monolayer BiOCl in contact with Al(111) by r²SCAN+rVV10 → unrelaxed work of adhesion 0.266 J/m², height of the monolayer above the substrate surface 3.38 angstrom, work function Φ of the contact 4.12 eV, vacuum level with the sheet relative to that without it 0.270 eV
monolayer ZrNCl on TiN(110) by r²SCAN+rVV10 (remark: the sheet didn't stay whole) → unrelaxed work of adhesion 1.30 J/m², height of the monolayer above the substrate surface 2.37 angstrom, work function Φ of the contact 3.11 eV, vacuum level with the sheet relative to that without it 1.43 eV